Compound	Symmetry	System	Theory	Electronic DOS in a window of about ±0.4 eV centered on the Fermi energy [states/eV per atom]
NbWS2Se2	P3m1	neutral W vacancy, 24-atom cell	GFN1-xTB (tight binding)	0.802
Ir2PtCoSi4	Pm, monoclinic	-	DFT-LDA	0.291